{"formula": "TiRb2TeSe2", "sg": "No. 12", "xc": "r2SCAN+rVV10", "principal component of the electric field gradient at the titanium site [×10²¹ V/m²]": 4.13, "Ti-site field-gradient asymmetry parameter": 0.36, "absolute value of eQV_zz/h at the titanium nucleus [MHz]": 24.7, "highest pure quadrupole resonance frequency of titanium [MHz]": 5.22, "principal component of the electric field gradient at the tellurium site [×10²¹ V/m²]": 5.57, "Te-site field-gradient asymmetry parameter": 0.92}